Calculated properties

At the HSE06 level, CdZn<sub>2</sub>SeTe<sub>2</sub> [P2] (+1.2% uniaxial strain along [010]) shows a lattice constant a of 4.164 Å, a lattice constant b of 9.873 Å, a lattice constant c of 4.300 Å, a density of 6.132 g/cm³, a mean distance to the nearest neighbour of 2.641 Å and a shortest distance from Te to its first shell of neighbours of 2.669 Å.